Simulation summary

formula, symmetry, theory, formation energy referenced to the R3m phases of ZnInAsSe and MgInAsSe [meV atom⁻¹]
MgZn3In4As4Se4, R3m, DFT-PBEsol, 2.004
Mg3ZnIn4As4Se4, "R3m, #160", DFT-HSE06, 2.041
MgZnIn2As2Se2, "Pm, #6", DFT-PBEsol, 2.761